r2SCAN meta-GGA gives the (11-20) face of zirconium boride (P6/mmm) (AlB2-type structure, 15.8 Å thick slab, stepped surface, 5.49 × 7.10 Å cell, one of the two faces, B atom 1.51 Å below the topmost atom) a Bader charge of -1.21 e and a shortest B-B distance of 1.767 Å.

HSE06 ΔSCF on r²SCAN+rVV10 geometries predicts that a surface O atom (bonded to H and 2 Al, and to Mg of the adsorbate; 0.1 Å above the adsorbate-free surface's top heavy atom) beside the adsorbed product of the step O-H* + O-Mg(C5H5)* → (O)2Mg* + CpH (earlier: MgCp2 binds at O-H and loses Cp as CpH) on hydroxylated α-Al2O3(0001) termination with 15.3 μ-OH/nm² (coverage = 0.73/nm2) (remark: its lab check passed, but had no case like this; the product may have lower forms) has a core-level O 1s binding energy (from the vacuum level of the adsorbate-free surface, calibrated to one measured line) of 536.63 eV and a core-level O 1s binding-energy shift (relative to the substrate's own line) of 2.47 eV.

B3LYP-D4/C-PCM gives the second transition state in the aqueous cleavage of the Si-O bond of SiF3-OH by water (helped by H3PO4) (3 further explicit waters, etchant at 1 mol/L, associative path; at this point: 2 H transfers) a Si-O distance (bond to the leaving group) of 1.666 Å and a magnitude of the imaginary frequency of 578 cm-1.

RPBE on rescaled r²SCAN geometries predicts that a free-standing 0.68 nm thick (112) film of NbAs (I41md) (6 atomic layers, unlike faces with the top one Nb-terminated, with 3.2 F atoms/nm² adsorbed in an ordered layer on the top face, 300 K, current along [1-10]) (remark: not checked against measurements; functionals differ widely on its moments; very sensitive to the Fermi level) has a ballistic conductance per width of 1.25 G₀/nm, a ballistic conductance per cross-sectional area of 0.142 ×10¹⁵ S/m², a ratio to the bulk's ballistic conductance per area of 2.36, a ratio to the bulk's conductivity (at the same constant relaxation time) of 0.955 and a share of the ballistic conductance in the majority spin channel of 52 %.

r2SCAN meta-GGA predicts that a complex of nitrogen substituting for oxygen and magnesium substituting for indium in c-indium sesquioxide (ground-state configuration in each charge state) (remark: the supercell may bias an open shell's anisotropy; not checked against measurements) has a lowest principal value of the elastic dipole (positive if it expands the crystal) (charge +2, Fermi level at the valence band top) of 1.5 eV, a middle principal value of the elastic dipole (positive if it expands the crystal) (charge +2, Fermi level at the valence band top) of 4.8 eV and a highest principal value of the elastic dipole (positive if it expands the crystal) (charge +2, Fermi level at the valence band top) of 7.6 eV.

r2SCAN meta-GGA gives P-substituted CdTe (F-43m, 6.25% P occupancy on the Te site, 9.0×10²⁰ cm⁻³) (neutral dopants periodically arranged on sites of -43m symmetry, undoped lattice constants from r2SCAN+rVV10) (remark: not checked against measurements) a mean nearest-neighbor distance of P of 2.514 Å, a displacement of P from the lattice site of 0.00 Å and a mean nearest-neighbor distance of the replaced atom in the undoped host of 2.822 Å.

HSE06 ΔSCF on r²SCAN+rVV10 geometries predicts that a C atom (in C2H5Zn; bonded to 2 H, C and Zn) of the adsorbed product of the step O-H* + ZnEt2 → O-ZnEt* + C2H6 on OH/H-terminated GaAs(110) (one OH on each top-layer Ga, one H on each top-layer As) (coverage = 0.74/nm2) (remark: not checked against measurements; the surface is metastable, as it has a lower form; the product may have lower forms) has a core-level C 1s binding-energy shift (relative to C bonded to 2 H, C and Zn in gaseous ZnEt2) of -1.21 eV.

r²SCAN+rVV10 gives a lone Ta ad-atom on Rh(110) (remark: this method missed its lab check on barriers; the adatom is metastable, as it's lower once it enters or rearranges the surface; the slab's magnetism may be an artefact) a hopping diffusion barrier in the easiest direction of 0.292 eV, a hopping diffusion barrier in the second easiest direction of 2.175 eV and a barrier for exchange with a surface atom of 0.273 eV.